[DFT (r2SCAN)] Mo atom dissolved interstitially in amorphous As₂Se₃, defect charge +4, energetically preferred site of each cell, arithmetic mean over cells (remark: this method missed its lab check; a learned potential made the glass; the guest binds to a flaw of the glass in some cells): nearest-neighbour distance from Mo = 2.33 Å
[DFT (r2SCAN)] hexagonal C1 Si1 (space group P6₃mc, hexagonal), Mo replacing Si at an edge-type threading dislocation with an a-type Burgers vector, 4H polytype, b = 1/3⟨11-20⟩, line direction [0001], slip plane (11̄00), lowest-energy core found, defect spacing 10.1 Å along the line: d_min(Mo–X) in bulk, X = any neighboring atom, charge state 0 = 2.03 Å, Lowdin charge of Mo, bulk defect in charge state 0 = 0.96 e, m_Hirshfeld(Mo) in the bulk, q = 0 = 1.46 μ_B, relaxation volume Ω_rel in the bulk for charge state 0 = 7.6 Å^3